Within r2SCAN, the (111) surface of CaF2 (Fm-3m) is found to have an adsorption energy of CO by the try's functional of -0.17 eV and a length of the adsorbed CO's bond of 1.125 Å. Within r2SCAN, the (0001) surface of LuF3 (P-3c1) is found to have an adsorption energy of CO by the try's functional of -0.34 eV. Within r2SCAN, the (0001) ilmenite-type cobalt titanate surface is found to have an adsorption energy of CO by the try's functional of -1.18 eV, an adsorption energy of H2O by the try's functional of -0.92 eV and an adsorption energy of CO less that of H2O by the try's functional of -0.27 eV. A (110)-oriented surface of sellaite (magnesium fluoride) was studied in r2SCAN, where its adsorption energy of CO by the try's functional equals -0.44 eV and its length of the adsorbed CO's bond equals 1.120 Å. The (01-12) surface of YCrF6 (R-3) was studied in r2SCAN, where its adsorption energy of CO by the try's functional equals -0.61 eV and its length of the adsorbed CO's bond equals 1.119 Å. A (110)-oriented surface of tetragonal Mg3Mo2F12 (magnesium molybdenum fluoride) (P-421m, #113) was studied in r2SCAN, where its adsorption energy of CO by the try's functional equals -1.66 eV and its length of the adsorbed CO's bond equals 1.129 Å.